Simulation summary

| Crystal | Space group | System | Theory | Result |
|---|---|---|---|---|
| SnHgAg2Se2S2 | C2 | - | r2SCAN | elastic shear modulus 13 GPa; Young's modulus of elasticity 37 GPa |
| Bi3In5 | I4/mcm | (112)-oriented surface | r2SCAN+rVV10 | E_surf 0.52 J/m^2 |
| AlGa2N3 | Imm2 | - | Boltzmann equation in r2SCAN | proportion of κL due to wave-like phonon tunnelling at room temperature (Boltzmann equation, r2SCAN) 0.00 %; lattice thermal conductivity anisotropy ratio κ_max/κ_min at room temperature (BTE, r2SCAN) 1.31; lattice thermal conductivity along the least conductive direction at room temperature (BTE, r2SCAN) 113.78 W m-1 K-1; average relative linewidth ⟨Γ/ω⟩ at room temperature from the r2SCAN phonon Boltzmann equation 0.30 %; Tr(κL)/3 (r2SCAN, T = 300 K) 126.73 W m-1 K-1 |
| TaMo | Pm-3m | - | r2SCAN | ρ 13.83 g/cc; ΔE vs. competing phases -8 meV atom⁻¹; atomisation energy per atom 6.99 eV atom⁻¹; D(EF) 0.57 per eV per atom |